First-principles data

DFT (r2SCAN) gives ZrCu2Zn9 (I41/amd) a worst-axis resistivity scaling figure of merit ρ0 × λ of 29.4 ×10⁻¹⁶ Ω m².